1. Al2CaSe2S2 (space group #66), gap: HSE06, wavelength: 589, thickness: 500: r2SCAN with independent particles and HSE06's gap, at long wavelengths zero-frequency IPA refractive index n(0) 2.23, independent-particle birefringence Δn in the long-wavelength limit 0.118